Simulation summary

reduced-density amorphous InGaZnO<sub>4</sub> (ρ = 5.24 g cm⁻³), O atom (bonded to 2 In and 1 Ga; 3.08 Å from the defect) at an O vacancy holding two H (charge 0; as two H on metals; the missing O was bonded to 2 In and 1 Ga; nearest metals Ga at 1.8 Å, In at 2.3 Å, In at 2.4 Å, Ga at 3.2 Å and Ga at 3.4 Å) / LAK on r2SCAN geometries (remark: such values missed their lab check; a learned potential made the glass) / nuclear quadrupole coupling constant C_Q of ¹⁷O 4.52 MHz
amorphous In-Ga-Zn oxide (In:Ga:Zn = 2:1:3), O atom (bonded to 3 In; to 4 In without the defect; 3.48 Å from the defect) at interstitial H (charge +1; as a hydroxyl; nearest metals Zn at 2.4 Å, Zn at 2.4 Å, In at 2.7 Å, In at 2.8 Å and In at 2.8 Å) / DFT-r2SCAN (remark: such values missed their lab check; a learned potential made the glass) / nuclear quadrupole coupling constant C_Q of ¹⁷O 4.06 MHz / EFG tensor asymmetry 0.47
a-In–Ga–Zn–O with cation ratio In:Ga:Zn = 2:1:2, O atom (bonded to 2 In and 2 Zn; 3.59 Å from the defect) at an O vacancy holding two H (charge 0; as two H on metals; the missing O was bonded to 2 In, 1 Ga and 1 Zn; nearest metals Zn at 1.9 Å, In at 2.2 Å, Ga at 2.3 Å, In at 2.6 Å and Zn at 3.1 Å) / LAK on r2SCAN geometries (remark: such values missed their lab check; a learned potential made the glass; includes a lasting rearrangement of the glass) / nuclear quadrupole coupling constant C_Q of ¹⁷O 1.92 MHz
amorphous In-Zn-O with In:Zn = 1:5, O atom (bonded to 1 In and 3 Zn at 2.03 to 2.21 Å), quenched structure 2, no defects / DFT-r2SCAN (remark: such values missed their lab check; a learned potential made the glass) / nuclear quadrupole coupling constant C_Q of ¹⁷O -2.09 MHz / EFG tensor asymmetry 0.83